Computed values

[r2SCAN meta-GGA] CaCu5-type Ni5Th: thorium electric field gradient (Vzz) = 13.1 ×10²¹ V/m², Th quadrupolar asymmetry parameter ηQ = 0.00, Th quadrupolar coupling magnitude = 988 MHz, highest Th NQR frequency = 296 MHz
[r2SCAN + spin-orbit coupling] Ag2ClHS (P4mm, tetragonal): spin-splitting energy ΔE (VB) = 0.00 meV, conduction-electron spin splitting = 0.00 meV
[r2SCAN+rVV10] C14H11N3S2 (P-1, triclinic): NN C–H separation = 1.08 Å, NN C–N separation = 1.29 Å, smallest carbon–carbon separation d_min = 1.37 Å, NN C–S separation = 1.66 Å
[r2SCAN+rVV10] C10H16N10S2Zn (C2/c, monoclinic): average volume per atom = 11 Å3/atom